First-principles data

* ordered Pt<sub>2</sub>Ge<sub>0.5</sub>Si<sub>0.5</sub> (Pmn2<sub>1</sub>, No. 31): SevenNet-0 (machine-learned potential) (remark: doubtful: it relaxed to a cell whose proportions differ from the given one's by over 8%) energy of formation -0.51 eV/atom